Q: What does r²SCAN+rVV10 and r²SCAN give for Mg3In2S6 (R3)?
A: The conduction-band Fröhlich electron–phonon coupling constant is 1.07, the electron polaron stabilization energy is 37 meV, the polaron effective mass m*p (electron) is 0.34 m_0, the hole polaron coupling constant (Froehlich alpha) is 2.65, the polaronic binding energy of a hole is 100 meV and the average energy of the polar longitudinal-optic modes is 35 meV.

Q: What does DFT (r2SCAN) give for Sc3IrO6 (R-3)?
A: The cohesive energy with SOC is 6.59 eV per atom.